Simulation summary

crystal; case; functional; remark; result
Ge–F bond cleavage in Ge(OH)3-F by H3PO4 in aqueous solution; 3 additional explicit water molecules, 1 M etchant, associative mechanism; ωB97M-V/SMD//B3LYP-D4; this method missed its lab check; "Gibbs energy barrier at 25 °C (largest rise from the reactants or any minimum reached first) 40.7 kJ/mol; log10 of the Eyring rate per bond in s⁻¹ (25 °C, 1 mol/L of etchant) 5.7; log10 of the second-order Eyring rate constant per bond in L mol⁻¹ s⁻¹ (25 °C, dilute limit) 5.7"
Si–N bond cleavage by HF at Si(OH)2-NH in the Si(OH)2NH(SiH2NH) ring (silicon nitride cluster model) in aqueous solution; explicit solvation by 3 extra waters, 1 molar etchant, direct channel, not via an adduct; ωB97M-V/C-PCM//B3LYP-D4; "this method missed its lab check; ωB97M-V's Si-N barriers are far below those from measured etch rates"; "Gibbs energy barrier at 25 °C (largest rise from the reactants or any minimum reached first, even off the path) 57.6 kJ/mol; log10 of the Eyring rate per bond in s⁻¹ (25 °C, 1 mol/L of etchant) 2.7"
Si–C bond cleavage in the SiC or SiCO cluster model Si(OH)3-CH2SiH3 by HF in aqueous solution; no further explicit waters, etchant at 1 mol/L, an alternative to the lowest path found, direct path with no adduct; LC-ωPBE-D3(BJ)/SMD//B3LYP-D4; this method missed its lab check; Gibbs energy barrier at 25 °C (largest rise from the reactants or any minimum reached first) 161.0 kJ/mol
the aqueous cleavage of the Si-O bond of Si(OH)2-O in the ring Si(OH)2O(SiH2O)3 (a cluster model of SiO2) by water; 3 further explicit waters, in pure water, associative path; LC-ωPBE-D3(BJ)/SMD//B3LYP-D4; this method missed its lab check; "Gibbs energy barrier at 25 °C (largest rise from the reactants or any minimum reached first) 84.1 kJ/mol; log10 of the Eyring rate per bond in s⁻¹ (25 °C, in pure water) -1.9"